Computed values

Ru3Ir2Co in P-3m1, +1.5% uniaxial strain along [0001], other dimensions held; GGA-PBEsol; magnetic moment per atom: 0.22 Bohr magnetons per atom
tetragonal Ba2 O6 Ru1 Ti1 in P4/mmm; HSE; magnetic moment per atom: 0.10 Bohr magnetons per atom
orthorhombic Cr1 Mg2 O8 V2 in Cmce; r²SCAN; magnetic moment per atom: 0.31 Bohr magnetons per atom
orthorhombic Co1 Mo2 O9 Sr3 in Cmcm; PBE+U; magnetic moment per atom: 0.00 Bohr magnetons per atom
orthorhombic Ca2 O4 Os1 in Cmce; optB88-vdW; magnetic moment per atom: 0.12 Bohr magnetons per atom
trigonal Lu1 O6 Te1 V1 in P-31c; PBE+U; magnetic moment per atom: 0.00 Bohr magnetons per atom
monoclinic Co2 Ni1 Pd1 Pt2 in C2/m, under biaxial strain of +1% in the (001) plane, other dimensions fixed; BLYP; magnetic moment per atom: 0.93 Bohr magnetons per atom
CdMnPI in Cm, +2% biaxial strain in the (001) plane; optB86b-vdW; magnetic moment per atom: 0.00 Bohr magnetons per atom
Ni2AgCu3F12 in Cmmm; r²SCAN; magnetic moment per atom: 0.16 Bohr magnetons per atom
Fe6ZnSn in P2/m; TPSS; magnetic moment per atom: 1.88 Bohr magnetons per atom
orthorhombic Co2 Fe3 Ti1 in Cmmm, under biaxial strain of -3% in the (010) plane, other dimensions fixed; GGA-PBE (remark: doubtful); magnetic moment per atom: 1.47 Bohr magnetons per atom
monoclinic Cs1 F5 K1 Mn1 in C2/m; PBE+U; magnetic moment per atom: 0.50 Bohr magnetons per atom
orthorhombic Co1 Hf2 Ni3 Si4 in C222; PW91 (remark: doubtful: the smearing may have much effect on the result); magnetic moment per atom: 0.07 Bohr magnetons per atom
tetragonal Cs1 Mn2 P2 in I4/mmm; PW91; magnetic moment per atom: 0.70 Bohr magnetons per atom
hexagonal Ag6 Fe1 O4 in P63mc; r²SCAN; magnetic moment per atom: 0.00 Bohr magnetons per atom
orthorhombic B2 Co1 Ni3 in Fmm2, +1% uniaxial deformation along [001]; GGA-PBEsol; magnetic moment per atom: 0.11 Bohr magnetons per atom